1. monoclinic BaW$_2$O$_6$ (C2/m), temperature: 300: r²SCAN+U (remark: without scattering by spins) lattice thermal conductivity in its best direction at 300 K by the Boltzmann equation in r2SCAN+U 4.38 W/(m K), mean lattice thermal conductivity with one isotope of each element at 300 K by the Boltzmann equation in r2SCAN+U 3.55 W/(m K), lattice thermal conductivity along a at 300 K by the Boltzmann equation in r2SCAN+U 4.01 W/(m K), lattice thermal conductivity along b at 300 K by the Boltzmann equation in r2SCAN+U 4.38 W/(m K), lattice thermal conductivity along c at 300 K by the Boltzmann equation in r2SCAN+U 2.21 W/(m K)